crystal & space group & functional & formation energy [eV/atom] \\
\hline
Ge3 Mo5 & I4/mcm & GGA-PBEsol & -0.17 \\
Ca5 Pt2 Sb1 & I4/mcm & r²SCAN & -0.97 \\
As1 Ni5 Te2 & I4/mmm & r²SCAN+rVV10 & -0.20 \\
Mn4Fe3Al & C2/m & r²SCAN & -0.01 \\
Ca7 O48 Te8 Ti8 Zn1 & P312 & r²SCANh & -2.38 \\
Hf5 Hg3 & I4/mcm & r²SCAN & -0.06 \\
C2 Mo1 W1 & Pmm2 & r²SCAN & -0.17 \\
Al1 Cu1 Ni1 & P-3m1 & r²SCAN & -0.38 \\